Relaxed structures from a DFT study of N on O's site in Y2O3 (Ia-3)

They can include metastable forms and reference structures, such as a clean host or a free molecule. Learned potentials proposed many of the starting structures, and made any amorphous part.

A periodic cell (NO95Y64, charge +2, net moment 1 μB), relaxed in HSE06:
160
Lattice="0 -10.6089 -10.6089 -10.6089 10.6089 0 10.6089 0 -10.6089" pbc="T T T"
O 6.799 -6.68 -20.164
O 9.554 -9.093 -19.847
O 1.383 -1.041 -19.738
Y -2.306 0.007 -18.589
Y 7.605 -5.312 -18.539
Y 5.296 -2.65 -18.205
Y -0.013 2.663 -18.214
O 9.228 -6.342 -17.393
O 3.92 -4.265 -17.407
O 1.382 1.063 -17.421
O 6.344 -6.8 -17.291
O 1.037 -3.816 -17.301
O -1.031 -1.483 -17.3
O 3.809 -1.377 -16.953
O -1.489 1.387 -16.969
O 6.787 -3.925 -16.948
Y -0.005 0.051 -15.958
Y 2.662 2.34 -15.952
Y 5.298 -10.601 -15.91
Y 7.951 -7.607 -15.905
Y 5.307 -5.315 -15.906
Y 2.688 -3.021 -15.943
Y -2.685 -2.277 -15.948
Y 0 5.31 -15.893
O 3.807 -6.688 -14.867
O 9.12 -3.928 -14.858
O -3.813 1.379 -14.867
O -1.52 -3.946 -14.844
O 1.534 -1.349 -14.818
O 1.07 1.516 -14.558
O 1.384 -4.286 -14.487
O 4.252 -3.821 -14.53
O -4.253 -1.486 -14.531
O 6.328 -1.482 -14.521
O -1.381 -1.014 -14.485
O -1.046 3.801 -14.524
O 3.925 -9.564 -14.428
O 6.682 -6.351 -14.423
O 3.943 1.068 -14.43
Y -0.005 -2.655 -13.903
Y 5.303 -7.958 -13.611
Y -2.372 -5.384 -13.353
Y 2.392 0.101 -13.358
Y 2.997 -5.313 -13.263
Y -3.002 0.005 -13.264
Y 7.603 0.004 -13.256
Y -2.308 5.301 -13.257
Y 0.013 -7.938 -12.915
Y 5.284 -2.66 -12.91
Y -5.279 -2.645 -12.905
Y -0.011 2.639 -12.918
O 1.374 -6.317 -12.072
O 6.675 -4.251 -12.107
O -3.769 -4.218 -12.067
O -6.672 -1.051 -12.105
O 3.768 -1.091 -12.072
O -1.376 1.014 -12.08
O 1.39 4.208 -12.103
O 4.255 -6.797 -11.992
O -4.256 1.492 -11.993
O 6.334 1.494 -11.989
O 4.276 3.811 -11.989
O -1.048 6.786 -11.984
O 1.488 -9.21 -11.656
O -1.487 -6.554 -11.664
N -0.442 -3.148 -11.706
O 0.477 -2.133 -11.741
O 6.744 -1.375 -11.654
O 1.482 1.251 -11.667
O -1.487 3.907 -11.656
O 3.81 -3.94 -11.637
O -3.805 -1.369 -11.631
Y 0.005 -10.596 -10.615
Y 2.672 -7.611 -10.608
Y -5.287 -5.316 -10.606
Y -7.947 -2.306 -10.614
Y -5.311 0.009 -10.608
Y 5.291 0.011 -10.608
Y -2.675 2.31 -10.612
Y 7.953 2.328 -10.612
Y 2.657 2.979 -10.613
Y -5.295 5.293 -10.611
Y -0.003 5.295 -10.616
Y -2.66 7.612 -10.614
Y 0.062 -5.343 -10.501
Y -2.704 -2.936 -10.491
Y 2.72 -2.379 -10.497
Y -0.077 0.048 -10.513
O -6.793 1.383 -9.566
O 3.808 1.371 -9.56
O -3.812 3.924 -9.567
O 1.496 6.676 -9.58
O -1.494 9.24 -9.579
O 1.529 -3.95 -9.484
O -1.523 -1.351 -9.487
O 1.052 -6.791 -9.214
O -4.267 -3.801 -9.213
O -6.344 -1.488 -9.226
O 4.267 -1.509 -9.219
O 1.383 -1.055 -9.163
O -1.048 1.488 -9.223
O 1.056 3.792 -9.24
O -4.264 6.793 -9.229
O -1.39 -4.264 -9.111
O -3.925 1.049 -9.112
O 6.68 1.046 -9.145
O -6.68 4.259 -9.112
O 3.929 4.256 -9.144
O -1.381 6.349 -9.129
Y -0.002 -2.656 -8.275
Y -5.303 2.654 -8.304
Y 5.304 2.65 -8.304
Y 0.001 7.958 -8.323
Y -7.609 0.001 -7.968
Y -2.997 5.306 -7.969
Y 2.309 5.301 -7.981
Y 2.336 -5.313 -7.907
Y -2.333 0.01 -7.908
Y 2.996 0.002 -7.942
Y 0.015 2.644 -7.61
Y -5.294 7.954 -7.598
O -3.931 -1.05 -6.779
O 1.378 1.029 -6.795
O -1.377 4.244 -6.815
O -6.673 6.355 -6.777
O -3.92 9.572 -6.801
O 1.051 -3.807 -6.658
O -1.048 -1.495 -6.659
O -6.346 1.492 -6.687
O 4.257 1.486 -6.69
O -4.258 3.816 -6.685
O 1.492 3.915 -6.366
O 3.817 -1.38 -6.349
O -1.483 1.38 -6.345
O -9.125 3.929 -6.341
O -3.806 6.686 -6.348
Y 0.012 5.257 -5.354
Y -2.654 -2.315 -5.28
Y -5.289 -0.002 -5.321
Y -0.001 -0.005 -5.284
Y 2.656 2.299 -5.301
Y -2.655 2.973 -5.34
Y -5.312 5.313 -5.318
Y -7.953 7.62 -5.28
O -3.816 1.38 -4.263
O -6.783 3.931 -4.263
O 1.49 -1.374 -4.249
O 1.045 1.505 -3.917
O -1.06 3.799 -3.947
O -6.326 6.791 -3.91
O -1.388 -1.045 -3.793
O -3.927 4.25 -3.818
O -9.22 6.35 -3.792
Y 0.001 -2.652 -2.985
Y -5.298 2.658 -3.003
Y 2.309 0.004 -2.647
Y -7.6 5.303 -2.647
O -1.388 1.099 -1.493
O -9.56 9.129 -1.375
O -6.742 6.68 -1.043

A periodic cell (NO95Y64, charge +1), relaxed in HSE06:
160
Lattice="0 -10.6089 -10.6089 -10.6089 10.6089 0 10.6089 0 -10.6089" pbc="T T T"
O 6.799 -6.684 -20.169
O 9.555 -9.099 -19.85
O 1.383 -1.042 -19.739
Y 7.612 -5.302 -18.556
Y -2.305 0.006 -18.589
Y 5.307 -2.656 -18.219
Y -0.007 2.67 -18.227
O 9.229 -6.347 -17.388
O 3.923 -4.264 -17.411
O 1.384 1.061 -17.422
O 6.345 -6.801 -17.294
O 1.041 -3.815 -17.313
O -1.032 -1.486 -17.311
O 3.809 -1.376 -16.957
O -1.487 1.382 -16.972
O 6.791 -3.924 -16.948
Y -0.003 0.031 -15.951
Y 7.955 -7.61 -15.912
Y 5.308 -5.314 -15.913
Y 2.675 -3.016 -15.937
Y -2.671 -2.283 -15.944
Y 2.658 2.333 -15.947
Y -0.001 5.305 -15.894
O 3.813 -6.69 -14.872
O 9.118 -3.93 -14.855
O -3.815 1.377 -14.873
O -1.515 -3.944 -14.85
O 1.532 -1.355 -14.813
O 1.065 1.511 -14.557
O 1.392 -4.293 -14.497
O 4.257 -3.819 -14.535
O -4.256 -1.491 -14.538
O 6.329 -1.481 -14.519
O -1.386 -1.012 -14.492
O -1.047 3.799 -14.52
O 3.925 -9.567 -14.429
O 6.684 -6.352 -14.426
O 3.937 1.065 -14.427
Y -0.011 -2.668 -13.801
Y 5.305 -7.959 -13.612
Y 2.379 0.083 -13.351
Y -2.356 -5.361 -13.342
Y 2.993 -5.314 -13.27
Y -2.997 -0.003 -13.271
Y 7.6 0.004 -13.255
Y -2.308 5.297 -13.258
Y 0.014 -7.933 -12.912
Y 5.278 -2.661 -12.909
Y -5.276 -2.648 -12.903
Y -0.01 2.631 -12.914
O 1.391 -6.342 -12.088
O 6.675 -4.254 -12.107
O -3.798 -4.228 -12.083
O 3.789 -1.084 -12.084
O -6.675 -1.05 -12.105
O -1.383 1.021 -12.09
O 1.39 4.208 -12.104
O 4.262 -6.796 -11.993
O -4.256 1.492 -11.993
O 6.335 1.492 -11.991
O 4.275 3.809 -11.991
O -1.047 6.785 -11.986
O 1.488 -9.218 -11.653
O -1.486 -6.558 -11.668
N -0.509 -3.223 -11.701
O 0.53 -2.057 -11.715
O 6.748 -1.378 -11.654
O 1.481 1.252 -11.667
O -1.486 3.908 -11.654
O 3.803 -3.94 -11.645
O -3.809 -1.362 -11.641
Y 0.003 -10.597 -10.617
Y 2.661 -7.605 -10.605
Y -5.273 -5.301 -10.604
Y 0.068 -5.262 -10.565
Y -2.623 -2.919 -10.552
Y -7.946 -2.305 -10.615
Y -5.305 0.007 -10.61
Y -0.081 -0.018 -10.555
Y 5.283 -0.001 -10.607
Y -2.665 2.302 -10.61
Y 7.957 2.33 -10.615
Y 2.657 2.976 -10.615
Y -5.302 5.295 -10.613
Y -0.001 5.292 -10.618
Y -2.66 7.609 -10.617
Y 2.651 -2.378 -10.542
O -6.793 1.382 -9.566
O 3.808 1.371 -9.564
O -3.811 3.923 -9.569
O 1.496 6.676 -9.585
O -1.494 9.236 -9.584
O 1.549 -3.943 -9.455
O -1.535 -1.347 -9.456
O 1.066 -6.784 -9.216
O -4.258 -3.812 -9.219
O -6.346 -1.488 -9.229
O 4.249 -1.51 -9.23
O -1.048 1.478 -9.229
O 1.056 3.795 -9.243
O -4.261 6.793 -9.232
O -1.377 -4.269 -9.086
O 1.373 -1.046 -9.138
O -3.927 1.049 -9.111
O 6.68 1.044 -9.146
O -6.673 4.26 -9.111
O 3.929 4.253 -9.144
O -1.38 6.347 -9.132
Y -0.003 -2.659 -8.271
Y -5.302 2.654 -8.306
Y 5.305 2.65 -8.308
Y 0.002 7.957 -8.328
Y -7.607 0.001 -7.968
Y 2.992 -0.006 -7.953
Y -2.998 5.304 -7.969
Y 2.312 5.3 -7.981
Y 2.33 -5.319 -7.913
Y -2.329 0.014 -7.907
Y 0.013 2.638 -7.619
Y -5.304 7.954 -7.609
O -3.932 -1.049 -6.775
O 1.379 1.031 -6.79
O -1.377 4.244 -6.818
O -6.672 6.352 -6.773
O -3.922 9.568 -6.806
O -6.345 1.492 -6.686
O 4.258 1.485 -6.693
O -4.257 3.816 -6.685
O 1.048 -3.811 -6.645
O -1.046 -1.494 -6.646
O 3.815 -1.383 -6.35
O 1.494 3.916 -6.37
O -3.806 6.686 -6.354
O -1.478 1.384 -6.338
O -9.127 3.924 -6.333
Y -2.655 -2.313 -5.281
Y -5.294 -0.006 -5.319
Y 0.001 -0.003 -5.283
Y 5.299 0.004 -5.306
Y 2.656 2.299 -5.305
Y -2.649 2.981 -5.333
Y -5.306 5.315 -5.316
Y 0.014 5.271 -5.349
Y -7.953 7.614 -5.281
O -3.816 1.381 -4.264
O -6.78 3.928 -4.264
O 1.491 -1.376 -4.247
O 1.048 1.504 -3.915
O -1.053 3.803 -3.947
O -6.328 6.788 -3.909
O -1.387 -1.045 -3.788
O -3.918 4.254 -3.815
O -9.22 6.348 -3.787
Y 0.001 -2.654 -2.987
Y -5.296 2.659 -3.003
Y 2.309 0.005 -2.647
Y -7.596 5.301 -2.645
O -1.389 1.094 -1.494
O -9.562 9.126 -1.376
O -6.749 6.681 -1.043

A periodic cell (NO95Y64, net moment 1 μB), relaxed in HSE06:
160
Lattice="0 -10.6089 -10.6089 -10.6089 10.6089 0 10.6089 0 -10.6089" pbc="T T T"
O 6.794 -6.692 -20.168
O 9.564 -9.116 -19.835
O 1.384 -1.043 -19.725
Y 7.601 -5.31 -18.552
Y -2.303 0 -18.567
Y 5.301 -2.651 -18.206
Y 0 2.653 -18.21
O 9.227 -6.351 -17.395
O 3.923 -4.263 -17.4
O 1.388 1.055 -17.407
O 6.345 -6.801 -17.286
O 1.044 -3.814 -17.298
O -1.04 -1.487 -17.299
O 3.824 -1.377 -16.959
O -1.49 1.383 -16.961
O 6.791 -3.925 -16.946
Y 7.956 -7.611 -15.907
Y 0.007 -5.305 -15.912
Y 5.303 -5.308 -15.905
Y 2.664 -3.003 -15.921
Y -2.652 -2.295 -15.916
Y 0.006 0.016 -15.926
Y 2.659 2.31 -15.911
Y 0 5.305 -15.909
O 3.811 -6.687 -14.863
O -1.488 -3.918 -14.857
O 9.12 -3.924 -14.865
O 1.52 -1.353 -14.896
O -3.816 1.378 -14.865
O 1.399 -4.258 -14.452
O 4.266 -3.816 -14.53
O -4.258 -1.492 -14.529
O 6.349 -1.487 -14.529
O -1.38 -1.014 -14.456
O 1.05 1.5 -14.533
O -1.045 3.814 -14.529
O 3.923 -9.566 -14.421
O 6.685 -6.351 -14.419
O 3.931 1.051 -14.419
Y 0.025 -2.615 -13.675
Y 5.304 -7.957 -13.606
Y -2.313 -5.307 -13.26
Y 2.992 -5.303 -13.257
Y -2.999 -0.006 -13.258
Y 2.312 0.008 -13.262
Y 7.609 -0.001 -13.257
Y -2.303 5.303 -13.258
Y 0.002 -7.955 -12.909
Y -5.305 -2.651 -12.907
Y 5.305 -2.654 -12.911
Y 0 2.651 -12.91
O 1.382 -6.359 -12.086
O -3.918 -4.258 -12.087
O 6.687 -4.26 -12.096
O -6.69 -1.044 -12.097
O 3.923 -1.046 -12.098
O -1.382 1.042 -12.098
O 1.382 4.258 -12.097
O 4.262 -6.794 -11.986
N -1.019 -3.726 -11.964
O 1.048 -1.492 -12.003
O -4.258 1.493 -11.988
O 6.347 1.487 -11.987
O 4.259 3.81 -11.987
O -1.043 6.793 -11.987
O -1.496 -6.685 -11.652
O 3.815 -3.926 -11.652
O 6.795 -1.382 -11.65
O 1.487 1.377 -11.651
O -1.489 3.923 -11.65
O 1.492 -9.23 -11.65
O -3.837 -1.369 -11.643
Y 2.658 -7.609 -10.606
Y -0.008 -5.339 -10.572
Y -2.701 -2.971 -10.558
Y -7.954 -2.303 -10.606
Y 2.644 -2.311 -10.613
Y -10.606 0.002 -10.606
Y -5.311 0.01 -10.608
Y -0.007 -0.012 -10.615
Y 5.301 -0.006 -10.607
Y -2.651 2.303 -10.606
Y 7.953 2.299 -10.606
Y 2.65 2.996 -10.606
Y -5.303 5.305 -10.608
Y 0.001 5.304 -10.608
Y 5.302 5.296 -10.603
Y -2.651 7.608 -10.608
O 1.482 -3.933 -9.559
O -6.793 1.385 -9.557
O 3.813 1.376 -9.562
O -3.811 3.925 -9.56
O 1.492 6.684 -9.565
O -1.488 9.23 -9.566
O -1.495 -1.374 -9.546
O 1.058 -6.81 -9.211
O -4.291 -3.835 -9.206
O -6.345 -1.487 -9.226
O 4.255 -1.497 -9.228
O -1.041 1.488 -9.228
O 1.044 3.814 -9.227
O -4.258 6.795 -9.226
O -1.389 -4.255 -9.083
O 1.378 -1.049 -9.125
O -3.923 1.047 -9.115
O 6.683 1.039 -9.118
O -6.68 4.264 -9.114
O 3.922 4.252 -9.116
O -1.379 6.349 -9.118
Y -0.003 -2.655 -8.296
Y 5.303 2.646 -8.302
Y -5.3 2.656 -8.3
Y 0.002 7.957 -8.306
Y -7.604 0.003 -7.955
Y 2.997 -0.006 -7.957
Y -2.997 5.306 -7.955
Y 2.304 5.303 -7.957
Y 2.309 -5.304 -7.949
Y -2.302 0.007 -7.948
Y 0.003 2.651 -7.608
Y -5.304 7.957 -7.608
O -3.92 -1.044 -6.79
O 1.38 1.041 -6.793
O -1.378 4.26 -6.793
O -6.68 6.347 -6.788
O -3.924 9.566 -6.793
O 1.049 -3.814 -6.679
O -1.042 -1.487 -6.676
O -6.343 1.493 -6.681
O 4.259 1.485 -6.683
O -4.256 3.817 -6.676
O 3.815 -1.383 -6.347
O -1.486 1.385 -6.343
O -9.116 3.929 -6.34
O 1.491 3.922 -6.348
O -3.81 6.688 -6.346
Y -2.651 -2.304 -5.3
Y -5.3 0.003 -5.302
Y 0.001 0 -5.299
Y 2.653 2.302 -5.302
Y -2.645 3.003 -5.302
Y -5.3 5.311 -5.301
Y -7.955 7.608 -5.299
Y -5.306 10.608 -5.301
O 1.491 -1.381 -4.257
O -3.81 1.386 -4.256
O -6.782 3.927 -4.257
O 1.044 1.492 -3.921
O -1.043 3.819 -3.92
O -6.346 6.795 -3.919
O -1.38 -1.044 -3.809
O -3.908 4.27 -3.799
O -9.226 6.348 -3.809
Y 0.001 -2.653 -2.997
Y -5.301 2.652 -2.996
Y 2.303 0 -2.649
Y -7.606 5.304 -2.648
O -1.38 1.045 -1.487
O -9.565 9.118 -1.376
O -6.792 6.683 -1.041

A periodic cell (NO95Y64, charge -1), relaxed in HSE06:
160
Lattice="0 -10.6089 -10.6089 -10.6089 10.6089 0 10.6089 0 -10.6089" pbc="T T T"
O 6.79 -6.694 -20.173
O 9.563 -9.124 -19.836
O 1.381 -1.044 -19.726
Y 7.603 -5.302 -18.568
Y -2.303 0.001 -18.565
Y 5.309 -2.657 -18.22
Y 0.003 2.656 -18.22
O 9.223 -6.357 -17.394
O 3.925 -4.262 -17.404
O 1.385 1.049 -17.407
O 6.343 -6.802 -17.289
O 1.05 -3.811 -17.304
O -1.042 -1.486 -17.304
O 3.825 -1.377 -16.965
O -1.492 1.378 -16.958
O 6.793 -3.924 -16.947
Y 7.957 -7.613 -15.914
Y 0.002 -5.298 -15.908
Y 5.302 -5.305 -15.913
Y 2.65 -2.994 -15.911
Y -2.645 -2.302 -15.917
Y 0.007 -0.006 -15.91
Y 2.653 2.306 -15.914
O 3.814 -6.688 -14.869
O -1.485 -3.923 -14.932
O 9.116 -3.923 -14.867
O 1.521 -1.354 -14.892
O -3.819 1.377 -14.869
O 4.268 -3.813 -14.534
O -4.266 -1.495 -14.537
O 6.35 -1.488 -14.535
O 1.045 1.501 -14.534
O -1.048 3.816 -14.529
O 3.923 -9.567 -14.423
O 6.684 -6.35 -14.421
O 1.4 -4.264 -14.444
O -1.387 -1.026 -14.442
O 3.934 1.055 -14.431
Y 5.304 -7.958 -13.609
Y -0.022 -2.673 -13.581
Y 2.993 -5.304 -13.261
Y -3 -0.014 -13.262
Y 2.309 0.005 -13.267
Y 7.608 0.001 -13.262
Y -2.304 5.304 -13.262
Y -2.277 -5.258 -13.227
Y -0.003 -7.947 -12.907
Y -5.307 -2.656 -12.908
Y 5.304 -2.652 -12.915
Y 0 2.652 -12.911
O 1.395 -6.368 -12.103
O -3.974 -4.273 -12.105
O 6.687 -4.259 -12.1
O -6.694 -1.041 -12.095
O 3.939 -1.04 -12.106
O -1.384 1.047 -12.102
O 1.376 4.266 -12.099
O 4.268 -6.792 -11.99
N -1.047 -3.796 -11.983
O 1.086 -1.445 -12.003
O -4.261 1.493 -11.99
O 6.348 1.488 -11.992
O 4.251 3.81 -11.991
O -1.045 6.795 -11.991
O -1.487 -6.721 -11.651
O 3.816 -3.922 -11.658
O -3.832 -1.371 -11.659
O 6.798 -1.382 -11.653
O 1.485 1.395 -11.654
O -1.492 3.926 -11.652
O 1.49 -9.235 -11.649
Y 2.642 -7.603 -10.605
Y -5.303 -5.299 -10.607
Y -0.03 -5.256 -10.643
Y 5.302 -5.304 -10.612
Y -2.621 -2.998 -10.63
Y -7.958 -2.301 -10.609
Y 2.642 -2.302 -10.617
Y -5.303 -0.001 -10.611
Y -0.003 -0.012 -10.62
Y 5.304 -0.001 -10.611
Y -2.651 2.302 -10.61
Y 7.96 2.302 -10.612
Y 2.65 3.002 -10.61
Y 0 5.305 -10.609
Y -2.653 7.608 -10.61
O -6.792 1.382 -9.563
O 3.813 1.379 -9.568
O -3.812 3.927 -9.568
O 1.487 6.686 -9.568
O -1.491 9.226 -9.567
O 1.51 -3.915 -9.544
O -1.488 -1.36 -9.544
O 1.068 -6.814 -9.209
O -4.283 -3.841 -9.212
O -6.349 -1.489 -9.23
O 4.259 -1.489 -9.232
O -1.043 1.498 -9.231
O 1.04 3.819 -9.23
O -4.26 6.797 -9.232
O -1.381 -4.258 -9.061
O 1.382 -1.037 -9.125
O -3.923 1.048 -9.119
O 6.682 1.039 -9.117
O -6.677 4.266 -9.119
O 3.917 4.252 -9.115
O -1.382 6.35 -9.121
Y -0.003 -2.654 -8.307
Y -5.303 2.656 -8.309
Y 5.304 2.651 -8.307
Y 0.001 7.957 -8.306
Y 2.297 -5.307 -7.963
Y -7.605 0.003 -7.957
Y -2.3 0.004 -7.956
Y 2.999 -0.002 -7.961
Y -3.002 5.306 -7.955
Y 2.304 5.305 -7.956
Y -0.001 2.654 -7.608
Y -5.309 7.955 -7.61
O -3.919 -1.044 -6.795
O 1.381 1.042 -6.794
O -1.38 4.261 -6.802
O -6.688 6.35 -6.794
O -3.929 9.567 -6.8
O 1.04 -3.814 -6.677
O -1.041 -1.486 -6.677
O -6.344 1.494 -6.688
O 4.258 1.487 -6.686
O -4.259 3.819 -6.691
O 3.81 -1.381 -6.35
O 1.497 3.92 -6.357
O -3.823 6.69 -6.359
O -1.485 1.386 -6.345
O -9.124 3.926 -6.336
Y -0.004 -5.305 -5.308
Y -2.651 -2.302 -5.307
Y -5.302 0.004 -5.307
Y -0.001 0.003 -5.303
Y 2.651 2.302 -5.305
Y -2.648 3.017 -5.293
Y -5.3 5.307 -5.3
Y -7.959 7.604 -5.306
Y -5.305 10.606 -5.305
O 1.488 -1.382 -4.259
O -3.806 1.381 -4.263
O -6.798 3.928 -4.262
O 1.047 1.488 -3.924
O -1.031 3.815 -3.927
O -6.356 6.796 -3.924
O -1.381 -1.045 -3.814
O -3.934 4.257 -3.83
O -9.233 6.348 -3.813
Y -0.001 -2.653 -3.002
Y -5.297 2.663 -3.004
Y 2.3 0.001 -2.651
Y -7.609 5.305 -2.652
O -1.38 1.029 -1.49
O -9.569 9.116 -1.381
O -6.813 6.686 -1.042
Y -0.001 0.001 0
